Calculated properties

When Sn2LaPt [Cmcm] is calculated with r2SCAN+SOC (remark: doubtful: it includes the strain energy of another functional's geometry), the formation energy is -0.85 eV/atom. We ran PET-OMAD-S (machine-learned potential) on Y5N [R-3m] and found that its formation energy is -0.59 eV/atom. We ran DFT-LDA on FePd3B4 [Pmm2] and found that its formation energy is -0.11 eV/atom. We ran DFT (PBEsol) on VMnFeAl [F-43m] and found that its formation energy is -0.37 eV/atom.